Simulation summary

We ran PBEsol on InPSSe3 in P1 and found that its formation energy is -0.27 eV atom⁻¹.
We ran r2SCANh on Ca5VO6 in C2/m (-2% axial strain in the [010] direction) (remark: not the ground state) and found that its maximum site-projected spin moment is 2.443 Bohr magnetons, its strain energy is 3.423 meV/atom and its uniaxial tensile stress (negative in compression) is -4.247 GPa.
We ran AM05 on HfTiSn2C4 in P3m1 and found that its cell volume per atom is 15.2 A^3/atom.
We ran PBEsol on FrLi3S2 in P-3m1 ((10-10) in-plane biaxial strain of -1%) and found that its calculated smallest valence-to-conduction band gap at the same k-point is 2.701 eV.
When Sr2AsCl in R-3m ((0001) in-plane biaxial strain of +1%) is calculated with r2SCAN+rVV10, the cell volume per atom is 30.9 A^3/atom.
We ran HSE06 on Ba3CoO6 in C2/m (using the Ba3IrO6 cell parameters) (remark: doubtful) and found that its calculated band gap is 0.35 eV.
When BaB2C2 in I4/mcm is calculated with PBEsol, the calculated band gap is 0.00 eV.
When Zr2Cd in P63/mmc (using the Zr2In cell parameters) is calculated with MACE-MPA-0 (machine-learned potential), the softest optical mode frequency at q = 0 (negative if unstable) is 45.09 cm⁻¹.
When MgZn5S5Se in Cm is calculated with r2SCAN, the formation energy is -1.07 eV atom⁻¹.
We ran PBEsol on Cd5MgS4Te2 in P3m1 and found that its length of lattice vector a is 4.262 Å, its cell length c is 20.78 Å, its mass per unit volume is 4.925 g/cm³ and its average nearest-neighbor distance is 2.570 Å.
When Ba4PtP in P2/m (+1% biaxial strain in the (010) plane) is calculated with HSE06 (remark: without LO-TO splitting), the highest Γ-point phonon frequency is 204 cm⁻¹.
We ran MACE-MPA-0 (machine-learned potential) on CaRuNiSi2 in I-4m2 and found that its arithmetic mean of the Voigt and Reuss shear moduli is 56.43 GPa, its VRH-averaged elastic modulus E is 144.2 GPa, its second-order elastic constant C11 is 180.9 GPa, its second-order elastic constant C12 is 69.22 GPa, its second-order elastic constant C13 is 78.14 GPa and its second-order elastic constant C33 is 162.3 GPa.
When HfTiSe2Te2 in P3m1 is calculated with r2SCAN+D3(BJ), the softest optical mode frequency at q = 0 (negative if unstable) is 23.02 cm⁻¹.
We ran PBEsol on YScGa2O4Se2 in I4mm and found that its polycrystalline P-wave velocity is 5.785 km/s, its aggregate shear-wave velocity VS is 3.078 km/s and its Debye temperature from elastic wave velocities is 409.9 K.
When MoCo3Si4 in R3 is calculated with PET-OMat-S (machine-learned potential) (remark: without LO-TO splitting), the highest Γ-point phonon frequency is 445 cm⁻¹.
When Y2IrSi in Amm2 is calculated with HISS, the calculated band gap is 0.00 eV.